Simulation summary

When a surface Mo atom (bonded to 10 Mo, and to F of the adsorbate; level with the adsorbate-free surface's top heavy atom; one of 3 alike) beside reacted CF2 (split into CF (on Mo) and F (on Mo)) on bare Mo(110) (coverage 0.89 per nm²) is calculated with r2SCAN on r2SCAN+rVV10 geometries (remark: other products may be lower), the ground-state Bader charge of Mo is 0.12 e, the Mo Bader charge (core-hole state, incl. hole charge) is -0.29 e and the range (max − min) of Mo 3d5/2 shifts over like atoms in the initial-state approximation is 0.12 eV.